Compound; Case; Functional; Isotropic ¹³C hyperfine coupling constant [MHz]; Axial component b of the carbon-13 hyperfine tensor (A∥ = a + 2b) [MHz]; Voronoi spin population of the atom [electrons]
diamond (carbon); substitutional Hg (Hg(C)), charge 0, spin 1, about C2v symmetry, nucleus: C with 4 C at 1.51 to 1.55 Å, 4.61 Å from the atom with the most spin, mean of 4 alike; DD-PBE0 on HSE06 geometries; 8.68; 1.22; 0.018